Simulation summary

With PBE+D3(BJ), we obtain for a sheet of Janus PtSSe (P3m1) (3 layers) a cleavage energy of 0.74 J/m2. Calculations on a two-dimensional (2D) nanosheet of ordered In$_{0.75}$Ga$_{0.25}$Se (Pm) (layer count 1) with PBE+D3(BJ) yield a cleavage energy of 0.30 J/m2. Calculations on a sheet of epsilon-GaTe (P-6m2) (1 layer) with LDA yield a cleavage energy of 0.19 J/m2. Calculations on a two-dimensional (2D) nanosheet of ordered In$_{0.5}$Ga$_{0.5}$Se$_{0.5}$Te$_{0.5}$ (R3m) (thickness of 2 layers) with r2SCAN+D3(BJ) yield a cleavage energy of 0.27 J/m2.